Simulation summary

amorphous InGaZnO4, O atom (bonded to 2 In, 1 Ga and 1 Zn; 3.63 Å from the defect) at an O vacancy (charge 0; the missing O was bonded to 3 In and 1 Ga; nearest metals Ga at 1.8 Å, In at 2.0 Å, In at 2.3 Å, In at 2.6 Å and Ga at 3.6 Å)
functional: HSE06 on r2SCAN geometries
remark: such values missed their lab check; a learned potential made the glass; it may ionize in a larger cell
quadrupole coupling C_Q of ¹⁷O: 4.16 MHz